Calculated properties

FeBiTe [P21/c]
functional: DFT (PBEsol)
formation energy: -0.10 eV per atom

LaAlP2O6 [R-3m, no. 166]
functional: DFT (r2SCAN)
formation energy: -2.82 eV per atom

BaPbCl [R-3m, no. 166]
functional: r2SCAN+D3(BJ)
formation energy: -1.78 eV per atom

ZrV5Cr2 [I4/mmm, no. 139]
functional: DFT (PBEsol)
formation energy: 0.16 eV per atom

TaNb3Co8Al4 [Pm-3m, no. 221]
functional: DFT (r2SCAN)
remark: doubtful: it includes the strain energy of another functional's geometry
formation energy: -0.49 eV per atom

KNbSe2 [P63/mmc, no. 194]
functional: SG4
formation energy: -1.03 eV per atom

ScMnFe2C [P4/mmm, no. 123]
functional: PET-OMat-S (machine-learned potential)
formation energy: -0.19 eV per atom

W2N [P-31m]
functional: OFR2
formation energy: -0.13 eV per atom
experimental value: W2N (Fm-3m): formation enthalpy = -17.2 kcal/mol (298 K)

ZrPdAuIn [F-43m, no. 216]
functional: MACE-MPA-0 (machine-learned potential)
formation energy: -0.58 eV per atom

YV2Al4 [I4/mmm, no. 139]
functional: DFT (r2SCAN)
formation energy: -0.40 eV per atom

MgCu2SiS4 [I-42m, no. 121]
functional: N12
formation energy: -0.66 eV per atom

Mg3Y2O6 [R3m]
functional: LAK
remark: doubtful: it includes the strain energy of another functional's geometry
formation energy: -3.23 eV per atom

Ru2IrO6 [P-3m1, no. 164]
functional: MACE-MPA-0 (machine-learned potential)
formation energy: -0.76 eV per atom

Ga5Al2P3Sb4 [R3m, no. 160]
functional: DFT (r2SCAN)
formation energy: -0.31 eV per atom

Cd4La3YPd8 [R-3m]
functional: MS-B86bl
formation energy: -0.67 eV per atom

HfCuSi [P63/mmc, no. 194]
functional: OFR2
formation energy: -0.56 eV per atom

Nb2CoZn [P4/mmm]
functional: DFT (r2SCAN)
formation energy: -0.01 eV per atom

Co2NiSn [P4/mmm, no. 123]
functional: DFT (PBEsol)
remark: doubtful: it relaxed to a cell whose proportions differ from the given one's by over 8%
formation energy: 0.01 eV per atom

La3Pd2Ge2 [Immm, no. 71]
functional: DFT (r2SCAN)
formation energy: -0.92 eV per atom

Sr2LaNbO6 [C2/m, no. 12]
functional: DFT (PBEsol)
formation energy: -3.13 eV per atom

Mo5Co [C2/m, no. 12]
functional: hybrid DFT (HSE06)
remark: doubtful: it includes the strain energy of another functional's geometry
formation energy: 0.49 eV per atom

CdSe [Fm-3m]
functional: rSCAN
remark: doubtful: it includes the strain energy of another functional's geometry
formation energy: -0.64 eV per atom
experimental value: CdSe (P63mc): formation enthalpy = -136 kJ/mol

HfNbMoS6 [R3, no. 146]
functional: hybrid DFT (HSE06)
remark: not the ground state; doubtful: it includes the strain energy of another functional's geometry
formation energy: -1.10 eV per atom

HgVC4N4S4 [I-4, no. 82]
functional: DFT (r2SCAN)
formation energy: 0.00 eV per atom